First-principles data

rhombohedral KNbO₃ (R3m, rhombohedral) by SCAN (remark: doubtful) -> hole mass (harmonic mean over directions) 1.680 m_e
Fe4MnCoPt4Ni2 (P4mm), 1 + 1 superlattice by r2SCAN meta-GGA -> volume 13.2 Å³ per atom
La₂AlFeO₆ (Fm3̄m, cubic), 1/1 superlattice by DFT-LDA -> net moment 0.10 μB per atom
CsKNbVN₄ (Pmm2, orthorhombic), 2/2 superlattice by AM05 (remark: doubtful: it includes the strain energy of another functional's geometry) -> energy of formation -0.74 eV per atom
B₂SbP (Pmc2₁, orthorhombic) by PET-OMat-S (machine-learned potential) -> volume 14.8 Å³ per atom
Ni3HgGa2 (P4/mmm) by r2SCAN meta-GGA -> volume 13.1 Å³ per atom
Y₃GaC (Pm3̄m, cubic) by GGA-PBEsol -> volume 22.2 Å³ per atom
Ti₂TaNb (Pmm2, orthorhombic), 1/1 superlattice by r²SCAN+SOC -> density of states within about 0.4 eV of the Fermi level 1.361 states/eV per atom
Zr2PtCo3Si2Ge2 (Pm), 2 + 2 superlattice by MACE-MPA-0 (machine-learned potential) -> bulk modulus 178 GPa
Sn₂Ge₂SSe₃ (Pm, monoclinic), 4/4 superlattice by r²SCAN+rVV10 -> hole mass (harmonic mean over directions) 0.318 m_e
NaLiTa₂O₆ (R3, rhombohedral), 1/1 superlattice by HSE06 hybrid DFT -> volume 11.3 Å³ per atom
InCu (P6₃/mmc, hexagonal) by GGA-PBEsol -> density of states within about 0.4 eV of the Fermi level 0.430 states/eV per atom